Calculated properties

formula & system & theory & remark & ⁷¹Ga quadrupolar coupling constant C_Q [MHz] \\
\hline
reduced-density amorphous InGaZnO$_4$ (ρ = 4.75 g cm⁻³) & Ga atom (bonded to 5 O; 3.39 Å from the defect) at interstitial H (charge -1; as H on metal; nearest metals Ga at 1.7 Å, In at 2.0 Å, In at 2.4 Å, In at 3.2 Å and Ga at 3.4 Å) & HSE06 on r²SCAN geometries & such values missed their lab check; a learned potential made the glass; usually not the lowest form at this charge & 13.7 \\